Simulation summary

[DFT-r2SCAN] B3RuV [Cmcm]: bandwidth of hyperbolic dispersion = 0.00 eV, chroma C* = 3, CIE L* = 78, a* (redness/greenness) = 2, CIELAB b* = 2, smallest principal plasma frequency ħω_p = 2.93 eV
[r2SCAN+rVV10] CF2Ti2 [P-3m1]: bandwidth of hyperbolic dispersion = 1.53 eV, chroma C* = 16, CIE L* = 69, a* (redness/greenness) = 2, CIELAB b* = 16, smallest principal plasma frequency ħω_p = 0.26 eV
[DFT-r2SCAN] niobium nitride [Fm-3m]: bandwidth of hyperbolic dispersion = 0.00 eV, chroma C* = 2, CIE L* = 96, a* (redness/greenness) = -1, CIELAB b* = 2, smallest principal plasma frequency ħω_p = 10.01 eV
[DFT-r2SCAN] Mg2RuGe [F-43m]: bandwidth of hyperbolic dispersion = 0.00 eV, chroma C* = 14, CIE L* = 73, a* (redness/greenness) = 3, CIELAB b* = 14, smallest principal plasma frequency ħω_p = 5.56 eV
[DFT-r2SCAN] In4LiSr [Cmcm]: bandwidth of hyperbolic dispersion = 0.00 eV, chroma C* = 2, CIE L* = 89, a* (redness/greenness) = 1, CIELAB b* = 2, smallest principal plasma frequency ħω_p = 3.80 eV
[DFT-r2SCAN] Bi2Te [P-3m1]: bandwidth of hyperbolic dispersion = 0.00 eV, chroma C* = 3, CIE L* = 97, a* (redness/greenness) = 0.00, CIELAB b* = 3, smallest principal plasma frequency ħω_p = 10.04 eV
[r2SCAN+rVV10] niobium triselenide [Immm]: bandwidth of hyperbolic dispersion = 0.55 eV, chroma C* = 8, CIE L* = 64, a* (redness/greenness) = 8, CIELAB b* = -2, smallest principal plasma frequency ħω_p = 1.79 eV
[r2SCAN+rVV10] I5Lu4Rh [C2/m]: bandwidth of hyperbolic dispersion = 0.67 eV, chroma C* = 2, CIE L* = 56, a* (redness/greenness) = -1, CIELAB b* = -1, solar absorptance of a flat surface = 73 %